Computed values

formula & symmetry & measured & method & remark & result \\
\hline
RbInSnF6 & P312, #149 & - & r2SCAN & - & volume 20 Å^3/atom \\
Sr2MnCrN4 & Pmmn, #59 & - & r2SCAN & - & TCW -510 K \\
DyAgSe2 & I41md, #109 & density = 7.29 g/cm³ (tetragonal, AgYbS2 type, X-ray) & r2SCAN & 4f levels left out & energy above the convex hull 37 meV atom⁻¹; calculated density 7.23 g/cc \\
MgPdF6 & P-31c, #163 & - & r2SCAN & - & bulk modulus 50 GPa \\
PdSiSe3 & C2/m, #12 & - & r2SCAN+rVV10 shifted to the HSE06 gap & - & static refractive index n(0) 2.87; electronic part of the relative permittivity (εel) 8.24; index of refraction at 589 nm 3.46; Δn(λ → ∞) 0.565; birefringence Δn at 589 nm 0.900; direct absorption edge (α = 1 μm⁻¹) 2.12 eV \\
barite-type CaSO4 & - & - & r2SCAN & - & electron effective mass along b 0.64 m_e; electron mass parallel to the a-axis 0.81 m_e; electron mass parallel to the c-axis 1.1 m_e \\
La2Ir3CuGa4 & P-4m2, #115 & - & r2SCAN & - & bulk resistivity times mean free path along the axis where the product is largest 33.1 ×10⁻¹⁶ Ω m² \\
LiCaBi & Pnma, #62 & - & r2SCAN+rVV10 & - & mean Li Bader volume 3.9 Å^3; mean Ca Bader volume 15.9 Å^3; mean Bi Bader volume 57.0 Å^3 \\
RbBa2PaO5 & Immm, #71 & - & r2SCAN & - & energy spacing of the two uppermost valence bands 0.25 eV \\
Au2AgIn & Pmmn, #59 & - & r2SCAN & - & Au 5d projected DOS at the Fermi level (states/eV per Au atom) 0.080; Ag 4d projected DOS at the Fermi level (states/eV per Ag atom) 0.053; In 5s projected DOS at the Fermi level (states/eV per In atom) 0.15; In 5p projected DOS at the Fermi level (states/eV per In atom) 0.41 \\
Cd3Ga2Te6 & C2, #5 & - & r2SCAN+rVV10 & - & occupied Te 5s band center relative to the valence band maximum -10.92 eV; Te 5p orbital occupancy per atom 4.6; occupied Te 5p band center relative to the valence band maximum -2.23 eV \\
TlVPS5 & C2/m & - & r2SCAN & - & energy above the convex hull 0.0 meV atom⁻¹; atomisation energy per atom 3.79 eV/atom; calculated density 3.77 g/cc; E_form (SOC) -0.652 eV/atom \\
La5NS4 & R-3m & - & r2SCAN & - & ΔHf -2.2 eV/atom \\
Cu2CoSnS4 & I-42m & - & r2SCAN & - & largest sphere-integrated spin magnetisation 2.25 μB \\
Sn4GeS6 & Cc, #9 & - & r2SCAN+rVV10 shifted to the HSE06 gap & - & n(589 nm) at 53° from c 3.16; index of refraction along b at a wavelength of 589 nm 3.17; refractive index at 589 nm for light polarized at 18° to a 3.72 \\
HoCoGe2 & Cmcm & - & r2SCAN & - & λ at the reflectance dip 530 nm; reflectance at the local minimum of the reflection spectrum 38 % \\